DFT results

SrLi₄Sb₂ [R3̄m, no. 166] by r2SCANh => calculated band gap 1.4 eV